| Formula | Case | Method | Remark | Result |
|---|---|---|---|---|
| adsorbed F monomer on clean NiSi(010) (Miller indices referred to the Pnma cell with shortest edge b) | - | RPBE | the same calculation in r2SCAN+rVV10 missed its lab check on barriers; probably depends on the cell's size; the thin slab distorts; the surface is metastable, as it has a lower form | ΔE_hop, easy direction 1.030 eV; activation energy for surface diffusion by hopping, second-lowest-barrier direction 2.016 eV |
| gaseous TaCl4(OtBu)⁻ | doublet, anion of: (tert-butoxo)tetrachlorotantalum | ωB97X-D3(BJ) | - | Hirshfeld charge of the tantalum atom 0.48 e; lowest Cl Hirshfeld atomic charge -0.36 e; highest net charge on an individual chlorine atom from Hirshfeld population analysis -0.30 e; Hirshfeld partial charge of the tert-butoxo ligand -0.19 e; Hirshfeld spin population on the Ta atom 0.79; least positive Hirshfeld spin population of any chlorine atom 0.05 |